Computed values

[r²SCAN] triclinic ordered Sn₀.₀₆₂₅Si₀.₄₃₇₅Ge₀.₅ (space group P1), As_Ge defect (site 8 of 8), 1/16 substitution: calculated largest gap near E_F = 0.477 eV, calculated energy separation between the highest filled and lowest empty states = 0.000 eV